crystal; system; functional; remark; transition level above valence band of 4H-SiC (-1/-2) [eV]; transition level above valence band of 4H-SiC (-2/-3) [eV]
Si vacancy with added H near the interface of SiO2 on the polar faces of 4H-SiC; 3.2 Å into the 4H-SiC from interface 1, the Si face, (0001), of 4H-SiC against SiO2; hybrid DFT (HSE06); "one site in one model; this method missed its lab check"; 2.05; 2.64